InGaZnO4 in the amorphous state, O atom (bonded to 1 Ga and 2 Zn; to 1 In, 1 Ga and 2 Zn without the defect; 2.96 Å from the defect) at an O vacancy holding one H (charge -1; as H on metal; the missing O was bonded to 1 Ga and 2 Zn; nearest metals Ga at 1.7 Å, Zn at 1.9 Å, Zn at 2.1 Å, Ga at 3.2 Å and Ga at 3.6 Å)
functional: HSE06 on r²SCAN geometries
remark: such values missed their lab check; a learned potential made the glass; it may ionize in a larger cell; metals trap two of the electrons, and in HSE06 such forms are almost never as stable as charge +1
oxygen-17 quadrupolar coupling C_Q: 4.00 MHz